Calculated properties

At the r2SCAN meta-GGA level, a Si dangling bond (backed by two C and one N) with As in place of the Si near the interface of nitrided SiO2 on 4H-SiC(11-20) (0.7 Å into the 4H-SiC from interface 2) (remark: one site in one model; not checked against measurements) shows a passivation reaction energy (negative if exothermic) exchanging atoms with grey As and Si (Fermi level at mid-gap of 4H-SiC) of 0.36 eV.